First-principles data

When MgCdHg2Te4(11-20) (R3m) (6.9 Å film) is calculated with HSE06 hybrid DFT, the computed energy gap is 1.90 eV.

We ran HSE06 hybrid DFT on a (110)-cut slab of ScAg8Zn2 (about 8 Å thick (on the ordered crystal's own axes), with Cd for the outermost Ag) and found that its computed energy gap is 0.00 eV.

When CaFe2Si2(101) (I4/mmm) (10.8 Å film) is calculated with DFT (PBEsol), the computed energy gap is 0.00 eV.

When Zn2PAt (I-42d) is calculated with HSE06 hybrid DFT, the computed energy gap is 2.09 eV.